DFT results

Hg4Br5ClI2 (Fmm2) by r²SCAN+D3(BJ) → electron effective mass m* 0.25 m₀
Pb3Ta2O8 (R-3m) by r²SCAN+rVV10 → electron effective mass m* 1.29 m₀
Na5H3F2 (C2/m) by DFT-PBEsol → electron effective mass m* 0.69 m₀
Cs2Ag2ZrS3Se (P1) by DFT-PBEsol (remark: doubtful) → electron effective mass m* 0.35 m₀
Cs3Rb3Au2Br4 (C2/m) by DFT-r2SCAN → electron effective mass m* 0.70 m₀
NaClF6 (R-3) by DFT-HSE06 → electron effective mass m* 1.75 m₀
In3Ga2AlP6 (Pmm2) by DFT-PBEsol → electron effective mass m* 0.11 m₀
Mg4ZnSe5 (R3m) by DFT-r2SCAN → electron effective mass m* 0.20 m₀
ordered Rb0.5K1.5O (P-4m2) by DFT (LDA) → electron effective mass m* 0.39 m₀
TaSbO5 (P4/nmm) by vdW-DF2 → electron effective mass m* 0.43 m₀
Cd2Zn2SSe3 (P3m1) by DFT-r2SCAN → electron effective mass m* 0.13 m₀
Ga2Y2BN5 (Imm2) by TASK → electron effective mass m* 0.27 m₀
GaAl3Sb3As (Pm) by HLE17 → electron effective mass m* 0.07 m₀
MgLu2SiO6 (R-3) by DFT-PBEsol → electron effective mass m* 0.40 m₀
Ge3Si4C7 (R3m) by DFT-HSE06 → electron effective mass m* 0.43 m₀
CdHgZn2Se4 (P-42m) by DFT-HSE06 → electron effective mass m* 0.10 m₀
Sr2Ti2SnO8 (C2/m) by DFT-PBEsol (remark: doubtful) → electron effective mass m* 2.30 m₀
Sr4SeTe2S (Cmmm) by HISS+SOC → electron effective mass m* 0.34 m₀
ZrOsIrAl (F-43m) by DFT-PBEsol (remark: doubtful) → electron effective mass m* 0.34 m₀
NbPtGa (F-43m) by DFT-r2SCAN → electron effective mass m* 0.15 m₀
MgTl2Se4 (P-42m) by DFT-PBEsol (remark: doubtful: the gap is so narrow that the bands may be inverted) → electron effective mass m* 0.05 m₀
Ba2PbSrO4 (P4/mmm) by WC → electron effective mass m* 0.37 m₀
Rb2LaYTe4 (P2/m) by DFT-r2SCAN (remark: doubtful) → electron effective mass m* 0.55 m₀
Na2Hg2TeSe (C2/m) by DFT-PBEsol → electron effective mass m* 0.29 m₀